Simulation summary

HfO<sub>2</sub> (polar orthorhombic Pca2₁) doped with Bi on 6.25% of the cation sublattice and charge-balanced by vacancies on 1.56% of O sites, σ = 0, one Hf<sub>30</sub>Bi<sub>2</sub>O<sub>63</sub> SQS supercell, coherent polarization reversal with polar/spacer layer exchange | r2SCAN+rVV10 (remark: this method missed its lab check; real films switch at far lower fields) | intrinsic switching field from the maximum slope of the energy path, forward: 14.4 MV/cm | theoretical intrinsic coercivity from the steepest slope of the polarization-reversal path, backward: 11.4 MV/cm
wurtzite GaN with Sc on 16.7% of the cation sites, with the dopants filling adjacent basal planes in turn, stress-free, Ga40Sc8N48 cell, uniform polarization reversal through the layered hexagonal structure | DFT (r2SCAN) (remark: the same calculation in r2SCAN+rVV10 missed its lab check; real films switch at far lower fields) | intrinsic switching field from the maximum slope of the energy path, forward: 38.1 MV/cm | theoretical intrinsic coercivity from the steepest slope of the polarization-reversal path, backward: 38.2 MV/cm
Ce-doped polar orthorhombic HfO<sub>2</sub> (Pca2₁) with Ce on 6.25% of cation sites, ε = +1% (biaxial), (111) film, Hf<sub>30</sub>Ce<sub>2</sub>O<sub>64</sub> SQS supercell, uniform P reversal along the tetragonal-mediated path | DFT (r2SCAN) (remark: the same calculation in r2SCAN+rVV10 missed its lab check; real films switch at far lower fields) | intrinsic switching field from the maximum slope of the energy path, forward: 15.4 MV/cm | theoretical intrinsic coercivity from the steepest slope of the polarization-reversal path, backward: 15.6 MV/cm
ZrO<sub>2</sub> (polar orthorhombic Pca2₁) doped with Sr on 3.12% of the cation sublattice and charge-balanced by vacancies on 1.56% of O sites, (001) film, -3% biaxial strain, Zr<sub>31</sub>SrO<sub>63</sub> SQS cell, homogeneous polarization switching with polar and spacer layers interchanged | r2SCAN+rVV10 (remark: this method missed its lab check; real films switch at far lower fields) | intrinsic switching field from the maximum slope of the energy path, forward: 10.0 MV/cm | theoretical intrinsic coercivity from the steepest slope of the polarization-reversal path, backward: 7.9 MV/cm
wurtzite AlN with Gd on 33.3% of the cation sites, (0001) film at +1% biaxial strain, one quasi-random Al32Gd16N48 cell, uniform polarization reversal through the layered hexagonal structure | DFT (LDA) (remark: the same calculation in r2SCAN+rVV10 missed its lab check; real films switch at far lower fields) | intrinsic switching field from the maximum slope of the energy path, forward: 27.9 MV/cm | theoretical intrinsic coercivity from the steepest slope of the polarization-reversal path, backward: 28.4 MV/cm
wurtzite Al<sub>0.75</sub>Sc<sub>0.25</sub>N doped with 8.33% La on the cation sites, film orientation (0001), biaxial strain +3%, one Al<sub>32</sub>Sc<sub>12</sub>La<sub>4</sub>N<sub>48</sub> SQS, switching path: uniform, via layered hexagonal | DFT (PBEsol) (remark: the same calculation in r2SCAN+rVV10 missed its lab check; real films switch at far lower fields) | intrinsic switching field from the maximum slope of the energy path, forward: 14.6 MV/cm | theoretical intrinsic coercivity from the steepest slope of the polarization-reversal path, backward: 13.1 MV/cm
polar orthorhombic (Pca21) HfO2 with Ni on 3.12% of the cation sites and compensating vacancies on 1.56% of the O sites, stress-free, one quasi-random Hf31NiO63 cell, uniform polarization reversal through the tetragonal structure | r2SCAN+rVV10 (remark: this method missed its lab check; the tetragonal structure is distorted; real films switch at far lower fields) | intrinsic switching field from the maximum slope of the energy path, forward: 25.3 MV/cm | theoretical intrinsic coercivity from the steepest slope of the polarization-reversal path, backward: 13.6 MV/cm
HfO<sub>2</sub> (polar orthorhombic Pca2₁) doped with Ba on 3.12% of the cation sublattice and charge-balanced by vacancies on 1.56% of O sites, (111) film, -1% biaxial strain, Hf<sub>31</sub>BaO<sub>63</sub> SQS cell, homogeneous polarization switching with polar and spacer layers interchanged | DFT (LDA) (remark: the same calculation in r2SCAN+rVV10 missed its lab check; the saddle didn't fully converge; real films switch at far lower fields) | intrinsic switching field from the maximum slope of the energy path, forward: 14.8 MV/cm | theoretical intrinsic coercivity from the steepest slope of the polarization-reversal path, backward: 11.1 MV/cm
Sn-doped polar orthorhombic HfO<sub>2</sub> (Pca2₁) with Sn on 25% of cation sites, zero stress, one Hf<sub>24</sub>Sn<sub>8</sub>O<sub>64</sub> SQS supercell, coherent switching, oxygen moving across the cation planes, Pbcm pathway | DFT (LDA) (remark: the same calculation in r2SCAN+rVV10 missed its lab check; real films switch at far lower fields) | intrinsic switching field from the maximum slope of the energy path, forward: 17.5 MV/cm | theoretical intrinsic coercivity from the steepest slope of the polarization-reversal path, backward: 17.4 MV/cm
Hf<sub>0.5</sub>Zr<sub>0.5</sub>O<sub>2</sub> (polar orthorhombic Pca2₁) doped with Ga on 6.25% of the cation sublattice and charge-balanced by vacancies on 1.56% of O sites, ε = -2% (biaxial), (001) film, Hf<sub>15</sub>Zr<sub>15</sub>Ga<sub>2</sub>O<sub>63</sub> SQS supercell, uniform P reversal along the tetragonal-mediated path | DFT (PBEsol) (remark: the same calculation in r2SCAN+rVV10 missed its lab check; real films switch at far lower fields) | intrinsic switching field from the maximum slope of the energy path, forward: 8.6 MV/cm | theoretical intrinsic coercivity from the steepest slope of the polarization-reversal path, backward: 5.6 MV/cm
wurtzite GaN with Gd on 33.3% of the cation sites, stress-free, one quasi-random Ga32Gd16N48 cell, uniform polarization reversal through the layered hexagonal structure | DFT (r2SCAN) (remark: the same calculation in r2SCAN+rVV10 missed its lab check; real films switch at far lower fields) | intrinsic switching field from the maximum slope of the energy path, forward: 24.2 MV/cm | theoretical intrinsic coercivity from the steepest slope of the polarization-reversal path, backward: 25.9 MV/cm
Ti-doped polar orthorhombic ZrO<sub>2</sub> (Pca2₁) with Ti on 18.8% of cation sites, zero stress, one Zr<sub>26</sub>Ti<sub>6</sub>O<sub>64</sub> SQS supercell, coherent switching, oxygen moving across the cation planes, Pbcm pathway | r2SCAN+rVV10 (remark: this method missed its lab check; real films switch at far lower fields) | intrinsic switching field from the maximum slope of the energy path, forward: 10.7 MV/cm | theoretical intrinsic coercivity from the steepest slope of the polarization-reversal path, backward: 10.8 MV/cm